First-principles data

Within RPBE ΔSCF on r2SCAN+rVV10 geometries, a surface Pd atom (bonded to 9 Pd, and to O of the adsorbate; 0.1 Å above the adsorbate-free surface's top heavy atom) beside intact adsorbed acetic acid on bare Pd(111) surface (θ = 0.95 nm⁻²) is found to have a BE(Pd 3d5/2) relative to the Fermi edge with single-line experimental calibration of 335.05 eV and a Pd 3d5/2 CLS relative to the substrate component of -0.03 eV.